[DFT-r2SCAN] monoclinic Ga2P2Sr (No. 14): mean Bader basin volume (Sr) = 19.9 Å³, mean Bader basin volume (Ga) = 16.7 Å³, mean Bader basin volume (P) = 29.7 Å³
[DFT-r2SCAN] hexagonal CuS2Ta (No. 194): mean Bader basin volume (Cu) = 17.8 Å³, mean Bader basin volume (Ta) = 13.2 Å³, mean Bader basin volume (S) = 19.9 Å³
[DFT-r2SCAN] orthorhombic AsCoSb (No. 31): mean Bader basin volume (Co) = 12.1 Å³, mean Bader basin volume (Sb) = 21.8 Å³, mean Bader basin volume (As) = 19.2 Å³
[r²SCAN+rVV10] triclinic C14H12Cl2F3NO5 (No. 1): mean Bader basin volume (C) = 7.8 Å³, mean Bader basin volume (H) = 6.0 Å³, mean Bader basin volume (O) = 15.2 Å³, mean Bader basin volume (N) = 13.2 Å³, mean Bader basin volume (Cl) = 29.7 Å³, mean Bader basin volume (F) = 15.7 Å³
[DFT-r2SCAN] tetragonal BaIn2Zn2 (No. 129): mean Bader basin volume (Ba) = 28.0 Å³, mean Bader basin volume (Zn) = 21.7 Å³, mean Bader basin volume (In) = 28.1 Å³
[r²SCAN+U+rVV10] triclinic Cl10CuW2 (No. 2): mean Bader basin volume (Cu) = 10.6 Å³, mean Bader basin volume (W) = 12.9 Å³, mean Bader basin volume (Cl) = 27.8 Å³
[DFT-r2SCAN] tetragonal FNdSe (No. 129): mean Bader basin volume (Nd) = 17.4 Å³, mean Bader basin volume (Se) = 28.8 Å³, mean Bader basin volume (F) = 12.2 Å³
[r²SCAN+U] tetragonal KCrF3 (potassium chromium trifluoride) (No. 123): mean Bader basin volume (K) = 18.9 Å³, mean Bader basin volume (Cr) = 9.9 Å³, mean Bader basin volume (F) = 14.6 Å³
[DFT-r2SCAN] Y2MgC (P63/mmc): mean Bader basin volume (Y) = 18.6 Å³, mean Bader basin volume (Mg) = 38.5 Å³, mean Bader basin volume (C) = 20.3 Å³
[DFT-r2SCAN] hexagonal CuSe8Ta4 (No. 194): mean Bader basin volume (Cu) = 12.3 Å³, mean Bader basin volume (Ta) = 14.2 Å³, mean Bader basin volume (Se) = 25.2 Å³
[DFT-r2SCAN] orthorhombic Au2Ca5Pd (No. 55): mean Bader basin volume (Ca) = 16.2 Å³, mean Bader basin volume (Pd) = 47.1 Å³, mean Bader basin volume (Au) = 46.6 Å³
[DFT-r2SCAN] orthorhombic MgPdPt (No. 62): mean Bader basin volume (Mg) = 5.3 Å³, mean Bader basin volume (Pd) = 18.9 Å³, mean Bader basin volume (Pt) = 22.3 Å³
[DFT-r2SCAN] monoclinic Cd2ClP3 (No. 15): mean Bader basin volume (Cd) = 20.2 Å³, mean Bader basin volume (P) = 21.7 Å³, mean Bader basin volume (Cl) = 30.2 Å³
[DFT-r2SCAN] hexagonal Cu13Zn3 (No. 187): mean Bader basin volume (Cu) = 11.8 Å³, mean Bader basin volume (Zn) = 11.6 Å³
[DFT-r2SCAN] CsCl-type AgLa (No. 221): mean Bader basin volume (La) = 25.0 Å³, mean Bader basin volume (Ag) = 30.6 Å³
[DFT-r2SCAN] orthorhombic B4Mn5Sc2 (No. 69): mean Bader basin volume (Sc) = 10.7 Å³, mean Bader basin volume (Mn) = 11.9 Å³, mean Bader basin volume (B) = 11.3 Å³
[r²SCAN+rVV10] La5As4S (Immm): mean Bader basin volume (La) = 22.9 Å³, mean Bader basin volume (As) = 35.1 Å³, mean Bader basin volume (S) = 30.8 Å³
[DFT-r2SCAN] hexagonal CaGeRh3Si (No. 187): mean Bader basin volume (Ca) = 13.6 Å³, mean Bader basin volume (Rh) = 19.8 Å³, mean Bader basin volume (Ge) = 14.4 Å³, mean Bader basin volume (Si) = 12.2 Å³
[DFT-r2SCAN] tetragonal Ag2Mg3Sn (No. 123): mean Bader basin volume (Mg) = 6.8 Å³, mean Bader basin volume (Ag) = 31.1 Å³, mean Bader basin volume (Sn) = 36.9 Å³
[r²SCAN+U] MgCrV(PO4)2F2 (P-1): mean Bader basin volume (Mg) = 4.6 Å³, mean Bader basin volume (Cr) = 7.8 Å³, mean Bader basin volume (V) = 8.1 Å³, mean Bader basin volume (P) = 2.8 Å³, mean Bader basin volume (O) = 15.3 Å³, mean Bader basin volume (F) = 13.0 Å³
[DFT-r2SCAN] trigonal F6NaRbTc (No. 163): mean Bader basin volume (Rb) = 27.4 Å³, mean Bader basin volume (Na) = 8.4 Å³, mean Bader basin volume (Tc) = 10.5 Å³, mean Bader basin volume (F) = 17.2 Å³
[DFT-r2SCAN] tetragonal Ag4Al3Ba2Mg (No. 115): mean Bader basin volume (Ba) = 27.4 Å³, mean Bader basin volume (Mg) = 9.1 Å³, mean Bader basin volume (Ag) = 31.4 Å³, mean Bader basin volume (Al) = 17.9 Å³
[DFT-r2SCAN] tetragonal NiPd9Zn2 (No. 123): mean Bader basin volume (Ni) = 11.1 Å³, mean Bader basin volume (Pd) = 15.4 Å³, mean Bader basin volume (Zn) = 11.2 Å³
[DFT-r2SCAN] orthorhombic In2ScTi5 (No. 38): mean Bader basin volume (Sc) = 12.6 Å³, mean Bader basin volume (Ti) = 16.5 Å³, mean Bader basin volume (In) = 30.3 Å³
[DFT-r2SCAN] LaMgCu2Al (I-4m2): mean Bader basin volume (La) = 23.4 Å³, mean Bader basin volume (Mg) = 6.9 Å³, mean Bader basin volume (Cu) = 25.0 Å³, mean Bader basin volume (Al) = 18.6 Å³
[DFT-r2SCAN] monoclinic BaMoO6Se (No. 14): mean Bader basin volume (Ba) = 24.2 Å³, mean Bader basin volume (Mo) = 9.1 Å³, mean Bader basin volume (Se) = 14.7 Å³, mean Bader basin volume (O) = 14.3 Å³
[DFT-r2SCAN] CaAgVO4 (P21/m): mean Bader basin volume (Ag) = 23.4 Å³, mean Bader basin volume (Ca) = 13.0 Å³, mean Bader basin volume (V) = 7.4 Å³, mean Bader basin volume (O) = 16.6 Å³
[DFT-r2SCAN] monoclinic Cu2MnS2SnTe2 (No. 5): mean Bader basin volume (Cu) = 15.5 Å³, mean Bader basin volume (Mn) = 15.7 Å³, mean Bader basin volume (Sn) = 22.6 Å³, mean Bader basin volume (Te) = 37.0 Å³, mean Bader basin volume (S) = 26.3 Å³
[r²SCAN+rVV10] monoclinic AcInSe3 (No. 12): mean Bader basin volume (In) = 20.3 Å³, mean Bader basin volume (Ac) = 25.9 Å³, mean Bader basin volume (Se) = 34.1 Å³
[r²SCAN+rVV10] tetragonal Cs4HITe (No. 107): mean Bader basin volume (Cs) = 41.3 Å³, mean Bader basin volume (H) = 16.9 Å³, mean Bader basin volume (Te) = 66.5 Å³, mean Bader basin volume (I) = 63.2 Å³
[DFT-r2SCAN] orthorhombic FrOH·H2O (No. 36): mean Bader basin volume (Fr) = 39.8 Å³, mean Bader basin volume (O) = 18.7 Å³, mean Bader basin volume (H) = 2.0 Å³
[DFT-r2SCAN] α-lanthanum disulfide: mean Bader basin volume (La) = 20.2 Å³, mean Bader basin volume (S) = 25.0 Å³